Computed values

| Formula | Symmetry | Method | Result |
|---|---|---|---|
| Sr2CaAu4Ga3 | P-4m2, #115 | DFT-r2SCAN | average Bader volume per Sr atom 19.9 Å³; average Bader volume per Ca atom 14.0 Å³; average Bader volume per Au atom 29.9 Å³; average Bader volume per Ga atom 19.5 Å³ |
| V | Fddd | DFT-r2SCAN | formation energy 0.1 eV per atom |
| Sc2RhPt9 | P4/mmm, #123 | DFT-r2SCAN | Sc 3d partial density of states at the Fermi level per eV per Sc atom 0.22; Rh 4d partial density of states at the Fermi level per eV per Rh atom 1.70; Pt 5d partial density of states at the Fermi level per eV per Pt atom 0.83 |
| IrPt3Si4 | Pm, #6 | DFT-r2SCAN | calculated band gap E_g 0.0 eV |